Compound	System	Theory	Remark	Result
V_Al near the SiO₂/Al₀.₂₅Ga₀.₇₅N interface on the polar faces of Al₀.₂₅Ga₀.₇₅N	0.6 Å into the Al0.25Ga0.75N from interface 1, the metal face, (0001), of Al0.25Ga0.75N against SiO2, at a site bonded to 3 N + 1 O	TASK	one site in one model; the defect moves or rebonds away from this site; includes a wider rearrangement of the stack; not converged with the cell's size; the same calculation in HSE06 missed its lab check	effective correlation energy U (charge +3) 1.47 eV
amorphous In2O3	In atom (bonded to 5 O; 2.96 Å from the defect) at interstitial H (charge +1; as a hydroxyl; nearest metals In at 2.5 Å, In at 2.6 Å, In at 2.6 Å, In at 3.0 Å and In at 3.4 Å)	DFT (r2SCAN)	such values missed their lab check, which had only other elements; a learned potential made the glass	quadrupole coupling C_Q of ¹¹⁵In -179 MHz; field-gradient asymmetry η 0.13
4H-silicon carbide	Cl dopant on a C site paired with a Ga dopant on a Si site, 4H polytype, charge -1, spin 1/2, on the hexagonal site of C and the hexagonal site of Si, about C1 symmetry, nucleus: Si with 4 C at 1.89 Å and 1 Si at 2.63 Å, 2.63 Å from the atom with the most spin	hybrid DFT (HSE06)	rough, as it's sensitive to the k-mesh; the isotropic part lacks core polarization	principal ²⁹Si hyperfine value (smallest in size) -19.1 MHz; principal ²⁹Si hyperfine value (middle in size) -19.3 MHz; principal ²⁹Si hyperfine value (largest in size) -23.7 MHz
α-quartz silica	Al dopant on a Si site paired with a S dopant on an O site, charge +2, spin 1/2, about C1 symmetry, nucleus: Si with 3 O at 1.58 to 1.59 Å and 1 S at 2.35 Å, 2.35 Å from the atom with the most spin	DD-PBE0 on HSE06 geometries	-	net spin on the atom (in its Voronoi cell) -0.001 electrons